compound & case & functional & remark & Ω_rel for q = +2 with EF at the valence-band maximum [Å3] & V_rel (q = +2, EF = CBM) [Å3] & sensitivity of the defect formation energy to biaxial tensile strain in the (001) plane, charge state +2, electron chemical potential at the VBM [meV/%] & lowest slope of formation energy vs. tensile strain among defect orientations, uniaxial stress along [100], charge +2, Fermi level at the valence band maximum [meV/%] & maximum strain derivative of the defect formation energy over orientations, uniaxial tension along [100], charge state +2, Fermi level at the VBM [meV/%] \\
\hline
4H-carborundum & vacancy–oxygen defect pair (V_C–O_C), most stable configuration of each charge state & DD-r2SCAN & not checked against measurements & -1.7 & -0.7 & 247 & 51 & 122 \\